| formula | space group | case | functional | remark | result |
|---|---|---|---|---|---|
| ScIrAs | No. 189 | - | PET-MAD-S 1.6 (machine-learned potential) | - | enthalpy of formation -1.09 eV/atom |
| HfTi2NbN4 | No. 10 | - | PBEsol | - | cell parameter a 5.297 Å; unit-cell parameter b 3.055 Å; unit-cell edge length c 5.308 Å; D_calc 8.670 g/cm3; mean NN distance 2.144 Å; interaxial angle β in the conventional cell 109.3 deg |
| CaZnSeTe | No. 160 | - | PBE | - | mean atomic volume 25.5 Å³/atom |
| Cs2CoS2 | No. 72 | - | HSE06 | - | largest local spin magnetic moment μ_spin 2.489 Bohr magnetons |
| AlBN2 | Pmm2 | at 4.5 GPa | rev-vdW-DF2 | doubtful | hole effective mass (harmonic mean over directions) 1.084 mₑ |
| HfZrW2Cr2 | No. 44 | uniaxial strain ε = +1.6% along [010] | LAK | - | mean density of states in a window of roughly ±0.2 eV centred on EF 0.459 states/eV per atom |
| AgInCr2O8 | No. 82 | +1.6% biaxial strain parallel to (001) | PBE | doubtful | mean atomic volume 12.0 Å³/atom |
| LiTi2N3 | No. 63 | - | PET-OMAD-S (machine-learned potential) | - | mean atomic volume 11.0 Å³/atom |